DFT results

compound  system  functional  remark  indium-115 isotropic HFC constant [MHz]  anisotropic ¹¹⁵In hyperfine interaction constant b (A∥ = a + 2b) [MHz]
c-diindium trioxide  Cu on the In site (CuIn), charge 0, spin 1, on the In site with 6 O at a mean 2.18 Å, about S6 symmetry, nucleus: In with 6 O at 2.18 to 2.19 Å, 5.07 Å from the atom with the most spin, mean of 6 alike  r²SCAN on HSE06 geometries  the isotropic part lacks core polarization  -3.46  0.10